Computed values

| Compound | Case | Functional | Change in the cell's outward dipole (at the transition state, from the surface before the step) [e Å] | Change in the cell's outward dipole (with the products adsorbed, from the surface before the step) [e Å] |
|---|---|---|---|---|
| Cl-terminated Si(001)-2×1 (except at the reaction site) | reaction C2H4(g) → C2H4* (addition to dangling bonds; one C atom bonds to each site) at the two atoms of one dimer (bare Si and bare Si), A<sub>cell</sub> = 2.36 nm² | r2SCAN+rVV10 | 0.34 | 0.21 |